First-principles data

SrRh<sub>2</sub>Sn<sub>2</sub>(101) slab [I4/mmm, tetragonal], 12.3 Å film / r2SCAN+SOC / density of states within about 0.2 eV of the Fermi level 0.610 states/eV per atom